formula; system; method; remark; result
gas-phase reaction Sb(CF3)3 → Sb(CF3)2 + CF3; -; ωB97M(2)//PBE0-D3(BJ); -; bond dissociation enthalpy at 298 K 230.9 kJ mol⁻¹
gas-phase reaction SeH(OSiMe3) → SeH + OSiMe3; -; ωB97M-V//PBE0-D3(BJ); not checked against measurements; "bond dissociation enthalpy at 298 K 258.7 kJ mol⁻¹; ΔrG (298 K, 1 bar) 215 kJ mol⁻¹; ΔrG (500 K, 1 bar) 184 kJ mol⁻¹; ΔrG (700 K, 1 bar) 154 kJ mol⁻¹"
the gas-phase reaction HfMe(OMe)3 → HfMe(OMe)2 + OMe; -; CCSD(T)//PBE0-D3(BJ); not checked against measurements; bond dissociation enthalpy at 298 K 524.8 kJ mol⁻¹
gas-phase reaction GaMe2 → GaMe + Me; -; ωB97M(2)//PBE0-D3(BJ); not checked against measurements; bond dissociation enthalpy at 298 K 141.2 kJ mol⁻¹
the gas-phase reaction BiH2(SMe) → BiH2 + SMe; -; CCSD(T)//PBE0-D3(BJ); not checked against measurements; bond dissociation enthalpy at 298 K 205.4 kJ mol⁻¹
gas-phase reaction Ni(MeCp)(allyl) → Ni(allyl) + MeCp; -; r2SCAN-D4//PBE0-D3(BJ); not checked against measurements; bond dissociation enthalpy at 298 K 398.7 kJ mol⁻¹
the gas-phase reaction Zr(NMe2)2(OH)2 → Zr(NMe2)(OH)2 + NMe2; -; ωB97M-V//PBE0-D3(BJ); not checked against measurements; "bond dissociation enthalpy at 298 K 352.7 kJ mol⁻¹; ΔrG (298 K, 1 bar) 303 kJ mol⁻¹; ΔrG (500 K, 1 bar) 268 kJ mol⁻¹; ΔrG (700 K, 1 bar) 234 kJ mol⁻¹"
the gas-phase reaction Ti(NMe2)3(OSiH3) → Ti(NMe2)2(OSiH3) + NMe2; -; PBE0-D3(BJ); not checked against measurements; "bond dissociation enthalpy at 298 K 311.0 kJ mol⁻¹; molar reaction entropy Δ_rS_m at 298 K and 1 bar 202 J/(mol K)"
gas-phase reaction BiMe2(SiH3) → BiMe2 + SiH3; -; r2SCAN-D4//PBE0-D3(BJ); not checked against measurements; bond dissociation enthalpy at 298 K 204.8 kJ mol⁻¹
gas-phase reaction AlMe3 → AlMe2 + Me; -; CCSD(T)//PBE0-D3(BJ); not checked against measurements; bond dissociation enthalpy at 298 K 344.5 kJ mol⁻¹
gas-phase reaction LaCl3(PH3) → LaCl3 + PH3; -; PBE0-D3(BJ); not checked against measurements; "bond dissociation enthalpy at 298 K 66.5 kJ mol⁻¹; molar reaction entropy Δ_rS_m at 298 K and 1 bar 134 J/(mol K)"
gas-phase reaction YCl2Br → YCl2 + Br; -; ωB97M(2)//PBE0-D3(BJ); not checked against measurements; bond dissociation enthalpy at 298 K 444.5 kJ mol⁻¹
the gas-phase reaction GaCl2(acac) → GaCl(acac) + Cl; acac: acetylacetonato; r2SCAN-D4//PBE0-D3(BJ); not checked against measurements; bond dissociation enthalpy at 298 K 432.6 kJ mol⁻¹
gas-phase reaction WF(OH)5 → W(OH)5 + F; -; PBE0-D3(BJ); -; "bond dissociation enthalpy at 298 K 426.0 kJ mol⁻¹; molar reaction entropy Δ_rS_m at 298 K and 1 bar 148 J/(mol K)"
the gas-phase reaction ZnMe(OSiMe3) → ZnMe + OSiMe3; -; r2SCAN-D4//PBE0-D3(BJ); not checked against measurements; bond dissociation enthalpy at 298 K 428.0 kJ mol⁻¹
gas-phase reaction VPh4 → VPh3 + Ph; -; ωB97M-V//PBE0-D3(BJ); not checked against measurements; "bond dissociation enthalpy at 298 K 249.5 kJ mol⁻¹; ΔrG (298 K, 1 bar) 192 kJ mol⁻¹; ΔrG (500 K, 1 bar) 152 kJ mol⁻¹; ΔrG (700 K, 1 bar) 112 kJ mol⁻¹"